DFT results

With DFT-PBEsol, we obtain for Y3TlZnAs2P2 in Cmm2 a cell volume per atom of 30.1 Å³ per atom.

Calculations on germanium incorporated on the aluminum sublattice (Ge$_{Al}$) in MgInAlO$_{4}$ in R3m (1 in 4) with PBE+D3 (remark: doubtful: it includes the strain energy of another functional's geometry) yield an energy of substitution of 5.10 eV.

With MACE-MPA-0 (machine-learned potential), we obtain for Pb$_{2}$HfZrO$_{6}$ in Imm2 a formation enthalpy of -2.66 eV/atom.

With SCAN, we obtain for a neutral vacancy on the cadmium sublattice (V$_{Cd}$) in Li$_{2}$CdGeO$_{4}$ in C222$_{1}$ (32-atom cell, from the pure elements) (remark: doubtful: it includes the strain energy of another functional's geometry) an energy of formation of 5.80 eV.

With DFT-PBE, we obtain for BaCaTiNbO6 in P4mm a cell volume per atom of 13.0 Å³ per atom.

With DFT-PBE, we obtain for ordered Ta$_{0.5}$Nb$_{0.5}$P(100) in Imm2 (6.6 Å film) an E$_{surf}$ of 2.39 J m-2.

Calculations on delafossite CuInO$_{2}$(11-20) (8.4 Å film) with PBE+D3 yield a valence band maximum below the vacuum level of 4.56 eV.

Calculations on orthorhombic PtSi(100) in Pnma (5.6 Å film) with DFT-PBEsol yield an E$_{surf}$ of 1.74 J m-2.